DFT results

Formula	Functional	Remark	Average Z*(Hf) [e]	Average Z*(N) [e]	Average Z*(O) [e]	Average Z*(Y) [e]
amorphous Hf79Y21 oxynitride with 8% N	r2SCAN+rVV10	a learned potential made the glass	4.89	-3.11	-2.53	3.91